Computed values

Calculations on the reaction C8H17S* + H2 → OctSH + H* at a full inhibitor layer of 1-octanethiol (bound by OctSH → C8H17S* + ½ H2; 5.7 per nm²) on Ru(0001) (clean surface) (cell footprint 1.57 nm², gas pressure set to 10 Pa) with transition-state theory on optB88-vdW//r2SCAN+rVV10 (remark: r2SCAN+rVV10 missed its lab check on layers' densities and losses) yield a Arrhenius activation energy of desorption of the gaseous product (250 °C) of 2.40 eV and a log10 of the rate constant of desorption of the gaseous product in s⁻¹ (250 °C) of -3.0.
With transition-state theory on HSE06-D3(BJ)//r2SCAN+rVV10, we obtain for the reaction [C2H6N]* + Ru(EtCp)2 → EtCp* + [C2H6N]Ru(EtCp) (Ru(EtCp)2 = bis(ethylcyclopentadienyl)ruthenium) at a full inhibitor layer of (dimethylamino)trimethylsilane (bound by SiMe3(NMe2) → SiC3H9* + C2H6N*; 0.8 per nm²) on bare amorphous HfO2 (1.19 nm² cell, gas at 10 Pa) (remark: not checked against measurements; an unconfirmed saddle; one patch of a glass that a learned potential made; with estimated vibrations) a Arrhenius activation energy of the reaction from the adsorbed state (250 °C) of 3.93 eV, a log10 of the rate constant of the reaction from the adsorbed state in s⁻¹ (250 °C) of -24.0 and a log10 of the reaction probability per collision (250 °C) of -30.4.
Calculations on dicarbonyl(methylcyclopentadienyl)(nitrosyl)molybdenum adsorbed on a full inhibitor layer of bis(dimethylamino)dimethylsilane (bound by SiMe2(NMe2)2 → SiC4H12N* + C2H6N*; 1.1 per nm²) on clean TiN(100) (1.78 nm² surface unit cell) with transition-state theory on rev-vdW-DF2//r2SCAN+rVV10 (remark: not checked against measurements; it binds more strongly between the inhibitors; with estimated vibrations) yield a log10 of the rate constant of molecular desorption in s⁻¹ (150 °C) of 8.6.
With transition-state theory on rev-vdW-DF2//r2SCAN+rVV10, we obtain for the reaction Hf(MeCp)2Me2 → C14H19Hf* + H* (by C-H scission; Hf(MeCp)2Me2 = dimethylbis(methylcyclopentadienyl)hafnium) at a full inhibitor layer of aniline (bound by aniline → C6H6N* + ½ H2; 2.7 per nm²) on W(110) (clean surface) (cell footprint 1.48 nm², gas pressure set to 10 Pa) (remark: not checked against measurements; assumes that the H is carried off; with estimated vibrations) a log10 of the net rate per site in s⁻¹, ignoring competing reactions (150 °C) of -7.6, a log10 of the net rate per site in s⁻¹, ignoring competing reactions (250 °C) of -6.8 and a log10 of the net rate per site in s⁻¹, ignoring competing reactions (350 °C) of -6.2.
With rev-vdW-DF2//r2SCAN+rVV10, we obtain for the reaction Ru(acac)(CO)2* + H2 → RuH(CO)2* + Hacac on amorphous WO3 with 4.1 OH per nm² (a model of tungsten's native oxide), carrying the product of O-H* + Ru(acac)2(CO)2 → O-Ru(acac)(CO)2* + Hacac (1.46 nm² surface unit cell) (remark: not checked against measurements; one patch of a glass that a learned potential made; the precursor's own reaction is doubtful) a reaction energy (from the separated reactants to the adsorbed products) of 0.16 eV, a reaction energy (from the separated reactants to the separated products) of 0.60 eV and a desorption energy of the gaseous product of 0.44 eV.
With transition-state theory on ωB97M-V//r2SCAN+rVV10, we obtain for H2O adsorbed on a full inhibitor layer of butyl(dimethylamino)dimethylsilane (bound by SiMe2(nBu)(NMe2) + H* → SiC6H15* + C2H7N; 2.1 per nm²) on amorphous SiO2 with 4.1 OH per nm² (1.45 nm² cell, gas at 10 Pa) (remark: r2SCAN+rVV10 missed its lab check on layers' densities and losses; one patch of a glass that a learned potential made; the slab has a lower form) a log10 of the equilibrium fractional coverage by the intact molecule, ignoring reactions (250 °C) of -8.4.
With rev-vdW-DF2//r2SCAN+rVV10, we obtain for the reaction Ru(tmm)(CO)3 → Ru(tmm)(CO)2* + CO* (Ru(tmm)(CO)3 = tricarbonyl(trimethylenemethane)ruthenium) on clean TiC(100) (1.21 nm² surface unit cell) (remark: r2SCAN+rVV10 missed its lab check on barriers) a transition-state energy (relative to the separated reactants) of -0.80 eV.
With transition-state theory on ωB97M-V//r2SCAN+rVV10, we obtain for the reaction MoOCl3* + H2 → MoHOCl2* + HCl on AlN(0001) with 0.75 ML NH2 and 0.25 ML NH3 on the surface Al atoms, after the reaction N-H* + MoOCl4 → N-MoOCl3* + HCl (cell footprint 1.00 nm², gas pressure set to 10 Pa) (remark: not checked against measurements; the polar slab has an unscreened field; the precursor's own reaction is doubtful) a log10 of the rate constant of the reaction from the adsorbed state in s⁻¹ (250 °C) of -0.4, a log10 of the reverse rate constant in s⁻¹ (250 °C) of 6.5, a Arrhenius activation energy of desorption of the gaseous product (250 °C) of 0.22 eV, a log10 of the rate constant of desorption of the gaseous product in s⁻¹ (250 °C) of 13.0 and a log10 of the reaction probability per collision (250 °C) of -12.8.